Simulation summary

[DFT-r2SCAN] NaCl-type silver iodide: net magnetization = 0.0 μB per atom